DFT results

r²SCAN+rVV10 gives sodium metathioborate in R-3c, rhombohedral a density of 2.06 g/cm³ and a cohesive energy of 4.29 eV/atom.
r²SCAN+U predicts that nickel tellurite in Pnma, orthorhombic has a bulk modulus of 114 GPa.
DFT-r2SCAN predicts that Lu2BeSi in P21/m, monoclinic (no spin) has a formation energy of -0.50 eV/atom.
r²SCAN+U predicts that Sr2Ru3O8 in C2/m, monoclinic has a largest atomic moment of 1.21 μB, a magnetisation of 0.00 T and a lead of parallel spins over the best other order of -49 meV per magnetic atom.